DFT results

Calculations on a Si atom (bonded to 1 F at 1.61 Å and 3 Si at 2.33 to 2.35 Å; bonded to the added F; 1.0 Å into the Si from the interface) at a Si dangling bond (backed by three Si, a model of the Pb1 centre) with added F (charge 0; 0.2 Å into the Si from the interface) in a stack of SiO2/Si(001) (model 3) with HSE06 ΔSCF (remark: atoms' shifts narrowly missed their lab check; one small model of the interface; the frozen core made Si's shifts 12% too large in test molecules) yield a defect-induced shift in the Si 2p binding energy of the same atom of 1.10 eV. Calculations on a Si atom (bonded to 3 O at 1.62 to 1.63 Å and 1 Si at 2.46 Å; 1.3 Å from the defect's centre; 4.5 Å into the amorphous SiO2 from the interface) at an O vacancy (charge 0; 4.0 Å into the amorphous SiO2 from the interface) in a stack of SiO2 on 4H-SiC(11-20) with r2SCAN ΔSCF on HSE06 geometries (remark: atoms' shifts narrowly missed their lab check; one small model of the interface; the frozen core made Si's shifts 12% too large in test molecules) yield a defect-induced shift in the Si 2p binding energy of the same atom of -0.70 eV. Calculations on a Ge_{Si}-Ge_{Si} pair in silicon (charge 0, atom: Si with 3 Si at 2.35 Å and 1 Ge at 2.39 Å, 2.4 Å from the defect) with PBEsol ΔSCF on r2SCAN geometries (remark: such values missed their lab check; one k-point can split like atoms by about 0.3 eV; the frozen core may make Si's shifts 10 to 20% too large) yield a ΔBE(Si 2p) vs. defect-free bulk of 0.01 eV. Calculations on a Si atom (bonded to 1 O at 1.67 Å, 1 C at 1.86 Å and 2 Si at 2.31 to 2.33 Å; bonded to the added C; 0.7 Å into the Si from the Si/SiO2 interface at the channel's upper face) at a Si dangling bond (backed by two Si and one O) with added CH3 (charge 0; 0.2 Å into the amorphous SiO2 from the Si/SiO2 interface at the channel's upper face) in a stack of HfO2 on SiO2/Si(001) with HSE06 ΔSCF (remark: atoms' shifts narrowly missed their lab check; one small model of the interface; the frozen core made Si's shifts 12% too large in test molecules) yield a silicon 2p core-electron binding energy relative to its average inside the Si with the defect absent of 0.88 eV. With HSE06 ΔSCF on r2SCAN geometries, we obtain for the Vac_{O} defect in hafnium orthosilicate [I4_1/amd, no. 141] (charge 0, atom: Si with 3 O at 1.68 Å, 1.4 Å from the defect) (remark: such values missed their lab check; the frozen core may make Si's shifts 10 to 20% too large) a ΔBE(Si 2p) vs. defect-free bulk of -1.19 eV. Calculations on a Si atom (bonded to 4 N at 1.66 to 1.74 Å; 3.1 Å from the defect's centre; 6.8 Å into the amorphous Si3N4 from the interface) at an N vacancy (charge -3; 4.6 Å into the amorphous Si3N4 from the interface) in a stack of SiO2/Si3N4 with HSE06 ΔSCF (remark: atoms' shifts narrowly missed their lab check; one small model of the interface; atoms move off their sites; the frozen core made Si's shifts 12% too large in test molecules) yield a Si 2p core-level shift with respect to the mean binding energy in the interior of a-Si3N4 without the defect of -2.50 eV.